| crystal | symmetry | method | result |
|---|---|---|---|
| RbKTe5 | Cm, No. 8 | r²SCAN+rVV10 | 5p-projected electron count per Te site in the occupied bands 4.3; centroid of the occupied Te 5p PDOS (E_VBM = 0) -2.65 eV |
| Sr2TiMoO6 | Pmmm, No. 47 | r²SCAN+U | 3d-projected electron count per Ti site in the occupied bands 2.0; EF-referenced center of mass of the occupied Ti 3d partial DOS -5.20 eV; 4d-projected electron count per Mo site in the occupied bands 3.8; EF-referenced center of mass of the occupied Mo 4d partial DOS -4.60 eV; 2p-projected electron count per O site in the occupied bands 5.1; EF-referenced center of mass of the occupied O 2p partial DOS -4.43 eV |
| La3ScSb4 | P2/c | r²SCAN+rVV10 | 5d-projected electron count per La site in the occupied bands 2.0; 4f-projected electron count per La site in the occupied bands 0.2; EF-referenced center of mass of the occupied La 4f partial DOS -1.26 eV; 3d-projected electron count per Sc site in the occupied bands 1.6; EF-referenced center of mass of the occupied Sc 3d partial DOS -1.62 eV; 5s-projected electron count per Sb site in the occupied bands 1.5 |
| La2ZnSn | P4/mmm, No. 123 | r2SCAN | 5d-projected electron count per La site in the occupied bands 2.3; EF-referenced center of mass of the occupied La 5d partial DOS -1.78 eV; 4f-projected electron count per La site in the occupied bands 0.2; EF-referenced center of mass of the occupied La 4f partial DOS -1.15 eV; 3d-projected electron count per Zn site in the occupied bands 10; EF-referenced center of mass of the occupied Zn 3d partial DOS -7.25 eV |